Relaxed structures from a DFT study of Ge on As's site at the Ga core of the 90° Shockley partial in GaAs (F-43m)

They can include metastable forms and reference structures, such as a clean host or a free molecule. Learned potentials proposed many of the starting structures, and made any amorphous part.

The defect in the dipole's cell (As287Ga288Ge, charge -1), relaxed in r2SCAN:
576
Lattice="19.6274 -19.6999 0.0151 21.968 19.6999 -0.0305 0 0 16.0337" pbc="T T T"
As 15.682 -13.531 0.01
As 22.626 -13.543 0.006
Ga 18.005 -12.709 0.01
As 10.982 -10.247 0.021
As 17.971 -10.25 0.007
Ga 20.292 -9.434 0.005
As 20.326 -6.975 0.006
As 27.201 -6.991 0
Ga 22.642 -6.152 0.002
Ga 29.504 -6.203 0.019
Ga 8.586 -6.102 0.017
Ga 15.703 -6.137 0
As 8.523 -3.658 0.016
As 22.765 -3.691 0.001
As 29.56 -3.744 0.012
Ga 3.813 -2.862 0.012
Ga 18.187 -2.868 0
Ga 25.083 -2.862 -0.007
As 18.532 -0.424 -0.001
Ga 1.11 0.412 0.019
As 35.446 2.829 0.004
As 21.139 2.87 -0.004
Ga 23.468 3.707 -0.006
Ga 37.759 3.712 -0.013
Ga 16.635 3.751 -0.001
As 30.602 6.109 0.03
As 16.712 6.188 0.006
As 23.579 6.161 -0.002
Ga 19.002 6.992 -0.002
Ga 25.907 6.977 0.002
Ga 32.94 6.966 -0.001
As 12.131 9.407 -0.013
As 19.023 9.439 0.002
As 25.943 9.435 -0.002
Ga 14.427 10.202 0.025
Ga 21.319 10.267 -0.006
Ga 28.267 10.262 0.01
As 21.28 12.721 -0.01
As 28.242 12.72 -0.007
Ga 16.685 13.464 -0.009
Ga 23.583 13.547 -0.013
As 23.473 16.001 -0.023
Ga 18.848 16.8 -0.021
As 3.448 -0.413 0.07
Ga 7.959 0.368 0.058
Ga 30.586 3.625 0.084
As 14.402 12.642 0.068
Ga 31.869 -3.017 0.214
Ga 13.859 0.62 0.297
As 32.424 -0.627 0.718
Ga 11.596 0.601 1.314
As 34.719 -0.613 1.744
As 12.248 -3.58 1.846
Ga 12.186 -6.047 1.948
Ga 24.326 0.428 1.933
As 10.981 2.943 1.905
Ga 8.705 7.005 1.94
As 16.982 -16.816 2.011
Ga 19.29 -15.987 2.014
As 19.173 -13.534 2.011
As 26.046 -13.508 1.988
Ga 14.475 -12.741 2.015
Ga 21.481 -12.717 2.008
As 14.469 -10.261 2.009
As 21.441 -10.261 2.006
As 28.305 -10.261 1.988
Ga 30.614 -9.512 2.001
Ga 9.819 -9.379 2.029
Ga 16.804 -9.431 2.014
Ga 23.743 -9.435 2.006
As 30.604 -7.083 2.008
As 16.842 -6.964 2.018
As 23.77 -6.981 2.005
As 9.831 -6.892 2.012
Ga 19.178 -6.151 2.012
Ga 26.074 -6.175 2.001
As 5.026 -3.668 2.024
As 19.307 -3.691 2.016
As 26.167 -3.717 1.998
Ga 35.104 -3.033 2.007
Ga 21.642 -2.857 2.001
Ga 28.469 -2.931 2.013
Ga 7.351 -2.785 2.049
Ga 14.679 -2.817 1.982
As 28.789 -0.473 1.95
As 21.973 -0.408 1.984
Ga 17.5 0.405 2.033
Ga 39.272 0.431 1.97
As 4.239 2.869 1.998
As 17.714 2.866 2.003
As 24.636 2.875 1.987
Ga 34.156 3.579 2.008
Ga 6.498 3.748 1.951
Ga 20.014 3.696 2.003
Ga 27.007 3.674 1.998
Ga 13.216 3.824 1.967
As 27.088 6.142 2
As 34.102 6.078 1.994
As 13.274 6.244 2.001
As 20.127 6.153 2.003
Ga 15.575 6.986 2.01
Ga 22.432 6.987 2.003
Ga 29.436 6.95 2.041
As 15.582 9.422 2.025
As 22.47 9.446 2.001
As 29.464 9.435 2.013
Ga 17.87 10.242 2.008
Ga 24.784 10.274 2.001
As 17.831 12.69 2.007
As 24.759 12.733 1.995
Ga 20.115 13.525 1.996
Ga 27.078 13.574 1.998
As 20.003 15.978 1.983
Ga 22.284 16.817 1.979
As 21.955 19.274 1.983
Ga 32.888 -6.305 2.115
As 15.217 -0.407 2.063
Ga 4.643 0.417 2.067
As 31.708 2.775 2.137
As 32.854 -3.873 2.237
As 7.011 -0.336 2.195
Ga 31.034 0.399 2.45
As 11.774 -0.353 3.642
Ga 11.209 -2.743 3.902
As 38.073 -0.429 3.913
Ga 27.646 0.407 3.906
Ga 35.692 0.416 3.881
Ga 9.863 3.804 3.919
As 9.844 6.236 3.943
As 20.44 -16.825 4.017
Ga 22.735 -15.999 4.017
As 15.678 -13.543 4.014
As 22.62 -13.547 4.013
Ga 18.003 -12.718 4.013
Ga 24.913 -12.725 4.006
As 10.983 -10.259 4.026
As 17.974 -10.26 4.012
As 24.865 -10.277 4.008
Ga 27.161 -9.481 3.997
Ga 13.309 -9.387 4.007
Ga 20.293 -9.442 4.01
As 20.329 -6.984 4.01
As 27.158 -7.046 4.005
As 13.329 -6.904 3.986
Ga 29.466 -6.335 4.011
Ga 22.641 -6.153 4.006
Ga 15.684 -6.109 4.023
Ga 8.68 -5.99 4.022
As 29.46 -3.918 4.001
As 36.234 -3.767 4.032
As 22.761 -3.697 4.002
As 15.784 -3.645 4.031
As 8.706 -3.485 4.023
Ga 3.785 -2.877 4.015
Ga 25.074 -2.874 3.998
Ga 18.162 -2.849 4.018
As 3.431 -0.424 4.019
As 25.348 -0.42 3.974
Ga 1.12 0.419 3.997
Ga 20.876 0.421 4.024
As 28.148 2.831 4.025
As 14.288 2.867 3.956
As 21.156 2.873 4.003
As 35.416 2.859 3.996
As 7.578 2.996 3.984
Ga 16.579 3.68 4.002
Ga 23.485 3.705 3.996
Ga 37.756 3.7 3.977
As 16.681 6.137 4.012
As 23.596 6.167 4.001
Ga 12.136 7.014 4.002
Ga 18.978 6.96 4.006
Ga 25.926 6.993 4.001
Ga 32.942 6.95 4.008
As 12.128 9.443 4.01
As 19.01 9.413 4.007
As 25.971 9.461 4
Ga 14.436 10.192 4.038
Ga 21.306 10.251 4.005
Ga 28.303 10.309 4.008
As 21.269 12.706 4
As 28.309 12.791 3.997
Ga 16.686 13.482 4.019
Ga 23.571 13.533 3.996
As 23.454 15.987 3.986
Ga 18.849 16.819 3.98
As 18.532 -0.406 4.076
Ga 14.067 0.391 4.051
Ga 30.569 3.615 4.132
As 30.597 6.101 4.072
As 14.42 12.623 4.079
Ga 31.67 -3.044 4.24
Ga 8.067 0.599 4.27
As 31.158 -0.64 4.764
Ga 10.307 0.592 5.318
As 28.854 -0.618 5.765
As 34.774 -0.479 5.928
Ga 39.245 0.419 5.929
As 10.936 2.92 5.904
As 16.959 -16.825 6.016
Ga 19.274 -15.998 6.019
As 19.163 -13.542 6.021
As 26.044 -13.507 6.024
Ga 14.512 -12.702 6.019
Ga 21.473 -12.726 6.019
As 21.433 -10.269 6.017
As 28.307 -10.26 6.003
As 14.489 -10.237 6.007
Ga 30.608 -9.486 6.03
Ga 9.82 -9.385 6.029
Ga 16.82 -9.424 6.016
Ga 23.734 -9.444 6.009
As 30.601 -7.055 6.039
As 16.859 -6.966 6.011
As 23.756 -6.993 6.013
As 9.831 -6.896 6.027
Ga 19.191 -6.152 6.014
Ga 26.06 -6.203 6.01
Ga 12.181 -6.048 6.007
As 26.128 -3.755 6.011
As 5.002 -3.696 6.012
As 19.321 -3.697 6.009
As 12.234 -3.563 6.003
Ga 28.425 -3.023 5.985
Ga 21.654 -2.863 6.01
Ga 35.076 -2.943 6.019
Ga 7.313 -2.807 6.007
As 21.993 -0.416 6.019
Ga 24.307 0.44 5.999
As 4.236 2.875 6.011
As 17.699 2.864 6.012
As 24.621 2.886 6.009
Ga 6.504 3.749 6.014
Ga 13.229 3.705 5.968
Ga 20.013 3.687 6.005
Ga 26.976 3.703 6.002
Ga 34.235 3.693 6.038
As 20.123 6.147 6.009
As 13.255 6.158 5.99
As 27.078 6.164 6.014
As 34.156 6.155 6.011
Ga 8.709 7 5.964
Ga 15.551 6.953 6.017
Ga 22.433 6.978 6.005
Ga 29.422 6.979 6.048
As 15.572 9.398 6.038
As 22.469 9.436 6.006
As 29.459 9.455 6.022
Ga 17.865 10.219 6.012
Ga 24.784 10.261 6.004
As 17.836 12.666 6.01
As 24.752 12.719 5.998
Ga 20.114 13.529 6.002
Ga 27.069 13.552 5.995
As 20.003 15.987 5.989
Ga 22.286 16.825 5.989
As 21.967 19.284 5.965
Ga 32.896 -6.292 6.093
Ga 14.646 -2.782 6.057
As 6.752 -0.399 6.09
Ga 4.47 0.409 6.05
Ga 17.334 0.416 6.074
As 32.865 -3.857 6.172
As 14.948 -0.333 6.2
As 31.907 2.826 6.151
Ga 32.547 0.443 6.456
As 10.194 -0.389 7.63
Ga 10.819 -2.774 7.911
As 25.507 -0.419 7.94
Ga 27.897 0.421 7.9
Ga 35.925 0.392 7.885
Ga 9.875 3.764 7.926
As 20.432 -16.826 8.025
Ga 22.728 -16 8.026
As 15.683 -13.533 8.026
As 22.625 -13.542 8.023
Ga 18.006 -12.71 8.028
Ga 24.908 -12.682 8.015
As 17.973 -10.251 8.025
As 10.983 -10.247 8.038
As 24.878 -10.237 8.015
Ga 13.318 -9.413 8.014
Ga 20.293 -9.435 8.022
Ga 27.181 -9.437 8.005
As 20.328 -6.976 8.023
As 27.2 -6.989 8.016
As 13.359 -6.943 7.99
Ga 22.643 -6.152 8.02
Ga 29.503 -6.202 8.036
Ga 8.599 -6.109 8.034
Ga 15.707 -6.138 8.018
As 36.225 -3.795 8.005
As 8.505 -3.655 8.033
As 15.836 -3.683 8.014
As 22.767 -3.691 8.018
As 29.559 -3.744 8.029
Ga 3.813 -2.863 8.03
Ga 18.194 -2.868 8.018
Ga 25.084 -2.862 8.01
As 18.542 -0.424 8.02
As 38.218 -0.437 7.965
Ga 1.104 0.413 8.036
Ga 20.858 0.422 8.002
As 35.445 2.829 8.021
As 7.629 2.877 7.999
As 21.143 2.872 8.014
As 28.185 2.86 7.984
As 14.36 2.998 8.006
Ga 16.64 3.747 8.016
Ga 23.471 3.71 8.011
Ga 37.759 3.711 8.004
As 30.603 6.11 8.047
As 9.839 6.201 7.962
As 16.71 6.184 8.022
As 23.583 6.165 8.015
Ga 12.136 6.973 7.992
Ga 19.002 6.99 8.015
Ga 25.911 6.981 8.019
Ga 32.941 6.965 8.016
As 12.131 9.406 8.004
As 19.022 9.437 8.019
As 25.948 9.441 8.015
Ga 14.426 10.2 8.042
Ga 21.319 10.265 8.011
Ga 28.274 10.267 8.027
As 21.28 12.72 8.007
As 28.248 12.73 8.01
Ga 16.684 13.462 8.008
Ga 23.584 13.546 8.004
As 23.473 16 7.994
Ga 18.846 16.799 7.996
As 3.444 -0.414 8.091
Ga 7.902 0.392 8.076
Ga 30.586 3.624 8.101
As 14.401 12.641 8.085
Ga 31.868 -3.016 8.231
Ga 13.89 0.613 8.279
As 32.424 -0.627 8.737
Ga 11.646 0.599 9.307
As 34.718 -0.615 9.761
As 12.244 -3.567 9.87
As 10.969 2.923 9.911
As 16.982 -16.816 10.027
Ga 19.29 -15.986 10.031
As 19.173 -13.534 10.028
As 26.045 -13.508 10.003
Ga 14.476 -12.744 10.031
Ga 21.48 -12.717 10.026
As 14.471 -10.264 10.024
As 21.442 -10.261 10.024
As 28.304 -10.258 10.004
Ga 30.613 -9.512 10.018
Ga 9.82 -9.381 10.047
Ga 16.805 -9.432 10.031
Ga 23.743 -9.435 10.023
As 30.604 -7.083 10.024
As 16.844 -6.965 10.036
As 23.77 -6.981 10.022
As 9.831 -6.892 10.034
Ga 19.18 -6.152 10.029
Ga 26.074 -6.174 10.019
Ga 12.183 -6.046 9.959
As 5.027 -3.666 10.043
As 19.31 -3.692 10.034
As 26.167 -3.716 10.016
Ga 35.103 -3.034 10.024
Ga 21.644 -2.857 10.019
Ga 28.469 -2.931 10.03
Ga 14.685 -2.807 9.996
As 28.789 -0.473 9.967
As 21.975 -0.408 10.004
Ga 17.5 0.408 10.048
Ga 24.327 0.428 9.951
Ga 39.268 0.431 9.986
As 4.24 2.869 10.015
As 17.716 2.867 10.022
As 24.637 2.875 10.005
Ga 34.156 3.578 10.025
Ga 6.498 3.75 9.982
Ga 20.016 3.697 10.021
Ga 27.008 3.674 10.015
Ga 13.21 3.81 9.987
As 27.089 6.143 10.017
As 34.102 6.077 10.011
As 13.268 6.232 10.018
As 20.127 6.154 10.02
Ga 8.703 7.009 9.962
Ga 15.57 6.979 10.027
Ga 22.433 6.988 10.019
As 15.579 9.416 10.042
As 22.471 9.447 10.018
As 29.464 9.437 10.031
Ga 17.867 10.238 10.025
Ga 24.786 10.275 10.018
As 17.829 12.687 10.024
As 24.761 12.735 10.012
Ga 20.113 13.523 10.012
Ga 27.082 13.575 10.019
As 20.002 15.977 10
Ga 22.283 16.816 9.997
As 21.95 19.272 9.998
Ga 32.888 -6.305 10.132
Ga 7.351 -2.785 10.085
As 15.211 -0.396 10.078
Ga 4.649 0.418 10.08
Ga 29.437 6.951 10.057
As 7.03 -0.334 10.222
As 31.708 2.775 10.154
As 32.853 -3.873 10.254
Ga 31.033 0.399 10.467
As 11.749 -0.354 11.63
Ga 11.208 -2.744 11.938
As 38.073 -0.429 11.93
Ga 27.646 0.407 11.923
Ga 35.692 0.416 11.898
Ga 9.857 3.793 11.944
As 20.441 -16.825 12.033
Ga 22.737 -15.999 12.039
As 15.678 -13.543 12.031
As 22.621 -13.547 12.03
Ga 18.003 -12.719 12.031
Ga 24.913 -12.726 12.025
As 10.983 -10.258 12.043
As 17.974 -10.26 12.03
As 24.866 -10.277 12.024
Ga 27.161 -9.481 12.015
Ga 13.309 -9.388 12.018
Ga 20.293 -9.442 12.028
As 20.33 -6.984 12.027
As 27.158 -7.046 12.022
As 13.329 -6.905 11.995
Ga 29.466 -6.335 12.028
Ga 22.641 -6.154 12.024
Ga 15.682 -6.106 12.036
Ga 8.679 -5.988 12.048
As 29.46 -3.919 12.018
As 36.234 -3.768 12.048
As 22.761 -3.698 12.02
As 15.781 -3.64 12.047
Ga 3.787 -2.876 12.037
Ga 25.074 -2.874 12.016
Ga 18.16 -2.848 12.033
As 3.433 -0.424 12.027
As 25.348 -0.421 11.992
Ga 1.122 0.419 12.006
Ga 20.868 0.421 12.041
As 28.148 2.831 12.042
As 14.282 2.866 11.977
As 21.154 2.872 12.021
As 35.416 2.859 12.013
As 7.575 2.989 12.006
Ga 16.574 3.678 12.02
Ga 23.484 3.705 12.013
Ga 37.756 3.7 11.994
As 16.679 6.135 12.029
As 9.843 6.23 11.956
As 23.596 6.166 12.017
Ga 12.132 7.011 12.02
Ga 18.976 6.959 12.023
Ga 25.925 6.992 12.019
Ga 32.942 6.951 12.025
As 12.127 9.441 12.026
As 19.009 9.412 12.024
As 25.97 9.461 12.018
Ga 21.305 10.25 12.022
Ga 28.302 10.309 12.027
As 21.269 12.706 12.016
As 28.309 12.791 12.017
Ga 16.685 13.481 12.035
Ga 23.571 13.534 12.013
As 23.455 15.987 12.002
Ga 18.849 16.818 11.996
As 8.706 -3.485 12.053
As 18.522 -0.405 12.095
Ga 14.044 0.388 12.067
Ga 30.569 3.616 12.149
As 30.597 6.101 12.089
Ga 14.435 10.191 12.055
As 14.42 12.621 12.095
Ga 31.669 -3.045 12.258
Ga 8.117 0.598 12.305
As 31.156 -0.639 12.783
Ga 10.342 0.542 13.395
As 28.854 -0.62 13.782
As 34.776 -0.478 13.946
Ga 39.25 0.419 13.945
As 10.936 2.911 13.914
As 16.96 -16.825 14.032
Ga 19.275 -15.998 14.036
As 19.163 -13.542 14.038
As 26.045 -13.508 14.041
Ga 14.512 -12.7 14.035
Ga 21.474 -12.726 14.036
As 21.433 -10.269 14.035
As 28.308 -10.264 14.019
As 14.487 -10.234 14.022
Ga 30.608 -9.487 14.047
Ga 9.819 -9.382 14.047
Ga 16.819 -9.422 14.031
Ga 23.735 -9.445 14.027
As 16.856 -6.963 14.026
As 23.756 -6.994 14.03
As 9.83 -6.896 14.048
Ga 19.188 -6.151 14.03
Ga 26.06 -6.204 14.028
Ga 12.183 -6.05 14.017
As 26.128 -3.756 14.028
As 5.006 -3.694 14.032
As 19.318 -3.696 14.026
As 12.234 -3.579 14.027
Ga 28.425 -3.025 14.002
Ga 21.651 -2.864 14.026
Ga 35.077 -2.943 14.035
Ga 7.316 -2.793 14.044
As 21.988 -0.416 14.035
Ga 24.304 0.44 14.015
As 4.237 2.872 14.028
As 17.692 2.861 14.029
As 24.62 2.885 14.026
Ga 6.507 3.748 14.04
Ga 13.217 3.709 13.989
Ga 20.007 3.684 14.021
Ga 26.975 3.702 14.019
As 20.121 6.145 14.026
As 13.255 6.161 14.007
As 27.077 6.162 14.031
As 34.156 6.156 14.028
Ga 8.711 6.995 13.982
Ga 15.551 6.955 14.035
Ga 22.43 6.976 14.021
As 22.467 9.434 14.023
As 29.458 9.453 14.039
Ga 17.866 10.22 14.028
Ga 24.782 10.26 14.021
As 17.837 12.667 14.027
As 24.75 12.718 14.015
Ga 20.115 13.53 14.018
Ga 27.066 13.554 14.015
As 20.004 15.988 14.005
Ga 22.287 16.826 14.005
As 21.972 19.286 13.98
As 30.602 -7.056 14.055
Ga 32.897 -6.293 14.109
Ga 14.631 -2.781 14.072
As 6.752 -0.389 14.107
Ga 4.478 0.405 14.058
Ga 17.307 0.414 14.09
Ga 34.235 3.694 14.055
Ga 29.421 6.979 14.065
As 15.573 9.399 14.055
As 32.866 -3.858 14.189
As 14.916 -0.328 14.226
As 31.908 2.827 14.168
Ga 32.548 0.444 14.474
Ge 10.22 -0.381 15.662
Ga 10.835 -2.713 15.929
Ga 27.897 0.421 15.917
Ga 35.928 0.392 15.903
Ga 9.871 3.749 15.941
As 20.432 -16.827 16.042
Ga 22.728 -16.003 16.041
Ga 24.91 -12.684 16.032
As 24.879 -10.238 16.033
Ga 13.317 -9.411 16.031
Ga 27.183 -9.44 16.022
As 13.356 -6.943 16.006
As 36.226 -3.794 16.021
As 15.831 -3.682 16.028
As 25.506 -0.42 15.956
As 38.223 -0.436 15.982
Ga 20.85 0.421 16.017
As 7.624 2.861 16.017
As 28.185 2.86 16
As 14.359 3 16.022
As 9.84 6.192 15.978
Ga 12.134 6.974 16.009
